Calculated properties

PBE0-D3(BJ) predicts that the gas-phase reaction Lu(NMe2)3 → Lu(NMe2)2 + NMe2 has an interatomic distance from lutetium to the nitrogen atom of the leaving ligand in the reactant of 2.115 Å, a total Mayer-Wiberg bond order to the leaving ligand of 0.90, a relaxed force constant of the breaking bond of 237 N/m, a Bader charge of the leaving ligand in the reactant of -0.69 e and an electronic dissociation energy with fragments kept at their geometries in the reactant of 334 kJ/mol.